Simulation summary

Formula  Space group  System  Theory  Result  observed
GaTi$_{3}$  Pm$\bar{3}$n  -  DFT-r2SCAN  lattice constant a 5.055 Å; density 5.483 g/cm³; mean distance to the nearest neighbour 2.602 Å  -
AlInSc$_{2}$  P4/mmm  -  DFT-r2SCAN  lattice constant a 3.144 Å; lattice constant c 8.416 Å; density 4.626 g/cm³; mean distance to the nearest neighbour 3.019 Å; mean distance from Sc to its 12 nearest neighbours 3.089 Å  -
Hf$_{3}$Sr$_{2}$O$_{8}$  C2/m  -  DFT-r2SCAN  lattice constant a 11.86 Å; lattice constant b 6.516 Å; lattice constant c 5.451 Å; density 7.069 g/cm³; mean distance to the nearest neighbour 2.126 Å; β of the conventional cell 110.7 °  -
ZnHgCd$_{2}$Se$_{3}$S  Pmm2  -  DFT-HSE06  lattice constant a 4.193 Å; lattice constant b 8.483 Å; lattice constant c 5.977 Å; density 5.933 g/cm³; mean distance to the nearest neighbour 2.529 Å; mean distance from Se to its 4 nearest neighbours 2.621 Å  -
PtLaSi  Fdd2  -  DFT-r2SCAN  lattice constant a 6.043 Å; lattice constant b 6.048 Å; lattice constant c 14.60 Å; density 9.015 g/cm³; mean distance to the nearest neighbour 2.696 Å; mean distance from Pt to its 3 nearest neighbours 2.451 Å  -
beta-BeO  -  -  DFT-HSE06  lattice constant a 4.597 Å; lattice constant c 2.678 Å; density 2.935 g/cm³; mean distance to the nearest neighbour 1.612 Å; shortest distance from Be to its first shell of neighbours 1.612 Å; longest distance from Be to its first shell of neighbours 1.665 Å  a = 4.75, c = 2.74 Å (β, high-temperature phase, prepared at 2100 C, X-ray diffraction), density = 2.69 g/cm³ (rutile, high-temperature form, above about 2050 C)
TiSi$_{2}$C$_{3}$  P6$_{3}$mc  -  DFT-r2SCAN  lattice constant a 3.145 Å; lattice constant c 15.75 Å; density 3.448 g/cm³; mean distance to the nearest neighbour 1.913 Å; shortest distance from C to its first shell of neighbours 1.883 Å; longest distance from C to its first shell of neighbours 2.086 Å  -
Al$_{2}$GaBAs$_{4}$  P3m1  -  DFT-r2SCAN  lattice constant a 3.852 Å; lattice constant c 12.83 Å; density 4.374 g/cm³; mean distance to the nearest neighbour 2.313 Å  -
Al$_{3}$InN$_{3}$As  Pm  at 16 GPa  DFT-r2SCAN  lattice constant a 5.224 Å; lattice constant b 3.275 Å; lattice constant c 5.981 Å; density 5.075 g/cm³; mean distance to the nearest neighbour 1.936 Å; shortest distance from In to its first shell of neighbours 2.133 Å  -
Zn$_{4}$CdS$_{2}$Te$_{3}$  R3m  -0.8% isotropic strain within the (10$\bar{1}$0) plane  DFT-HSE06  lattice constant a 4.228 Å; lattice constant c 51.09 Å; density 5.209 g/cm³; mean distance to the nearest neighbour 2.483 Å; shortest distance from S to its first shell of neighbours 2.329 Å; longest distance from S to its first shell of neighbours 2.564 Å  -
ZnCd$_{2}$Te$_{3}$  P3m1  -  DFT-HSE06  lattice constant a 4.538 Å; lattice constant c 11.17 Å; density 5.611 g/cm³; mean distance to the nearest neighbour 2.750 Å  -
AuSrBaSb  F$\bar{4}$3m  -  DFT-r2SCAN  lattice constant a 8.087 Å; density 6.827 g/cm³; mean distance to the nearest neighbour 3.502 Å  -
HfPbO$_{3}$  R3m  at 5 GPa  DFT-HSE06  lattice constant a 5.779 Å; lattice constant c 7.144 Å; density 10.46 g/cm³; mean distance to the nearest neighbour 2.094 Å; change in volume -3.130 %  -
MgYAuGa  F-43m  -  DFT-r2SCAN  lattice constant a 6.879 Å; density 7.753 g/cm³; mean distance to the nearest neighbour 2.979 Å  -
IrRu$_{5}$W$_{2}$  Amm2  -  DFT-r2SCAN  lattice constant a 4.346 Å; lattice constant b 5.477 Å; lattice constant c 9.477 Å; density 15.68 g/cm³; mean distance to the nearest neighbour 2.681 Å  -
RhBa$_{2}$  P6$_{3}$mc  -  DFT-r2SCAN  lattice constant a 4.525 Å; lattice constant c 14.63 Å; density 4.831 g/cm³; mean distance to the nearest neighbour 3.056 Å  -
Hg$_{2}$CdTe$_{3}$  P3m1  -  DFT-r2SCAN  lattice constant a 4.647 Å; lattice constant c 11.37 Å; density 7.002 g/cm³; mean distance to the nearest neighbour 2.842 Å  -
GeSi$_{5}$  P3m1  -0.75% isotropic strain within the (0001) plane  DFT-r2SCAN  lattice constant a 3.842 Å; lattice constant c 9.505 Å; density 2.912 g/cm³; mean distance to the nearest neighbour 2.354 Å; shortest distance from Si to its first shell of neighbours 2.348 Å; longest distance from Si to its first shell of neighbours 2.400 Å  -
Si$_{2}$Ge$_{3}$C  Imm2  +0.5% isotropic strain within the (001) plane  DFT-r2SCAN  lattice constant a 3.699 Å; lattice constant b 11.17 Å; lattice constant c 5.222 Å; density 4.402 g/cm³; mean distance to the nearest neighbour 2.145 Å; shortest distance from Ge to its first shell of neighbours 2.003 Å  -
CuLaBaO$_{4}$  I4mm  -  DFT-r2SCAN  lattice constant a 3.910 Å; lattice constant c 12.84 Å; density 6.834 g/cm³; mean distance to the nearest neighbour 2.160 Å  -
AlBN$_{2}$  Pc  uniaxially strained by +1% along [001]  r2SCAN+rVV10  lattice constant a 3.115 Å; lattice constant b 5.556 Å; lattice constant c 4.796 Å; density 3.045 g/cm³; mean distance to the nearest neighbour 1.569 Å; shortest distance from Al to its first shell of neighbours 1.837 Å  -
CuNaSe  Cmcm  at 4 GPa  DFT-r2SCAN  lattice constant a 5.668 Å; lattice constant b 7.235 Å; lattice constant c 5.631 Å; density 4.761 g/cm³; mean distance to the nearest neighbour 2.467 Å; shortest distance from Se to its first shell of neighbours 2.262 Å  -
Cd$_{6}$SeTe$_{5}$  P3m1  -  DFT-r2SCAN  lattice constant a 4.586 Å; lattice constant c 22.52 Å; density 5.634 g/cm³; mean distance to the nearest neighbour 2.791 Å  -
SnS  Cmc2$_{1}$  -  r2SCAN+rVV10  lattice constant a 3.980 Å; lattice constant b 11.48 Å; lattice constant c 4.326 Å; density 5.068 g/cm³; mean distance to the nearest neighbour 2.608 Å; shortest distance from S to its first shell of neighbours 2.608 Å  SnS (herzenbergite, Pnma): density = 5.22 g/cm³